Simulation summary

Compound & System & Method & Remark & Energy relative to AbC AbbA stacking [meV per unit cell] & d$_{int}$ (distance between the layers' facing atomic planes) [angstrom] & out-of-plane potential difference (top minus bottom, in vacuum) [mV] \\
\hline
parallel bilayer of GaSe-type InS on ZrSe2 in AbC CaaC stacking & atomic planes listed from the bottom, A/B/C for anions, layers strained to share one in-plane unit cell & r2SCAN+rVV10 & not checked against measurements & 81.27 & 3.714 & 76.4 \\